cubic AgCuZn2 (Fm-3m, cubic)
functional: DFT-PBEsol
c44: 67.96 GPa
direction-averaged Drude plasma frequency: 9.594 eV
directionally averaged resistivity–mean free path product: 7.608 10⁻¹⁶ Ω m²
ν_H: 0.409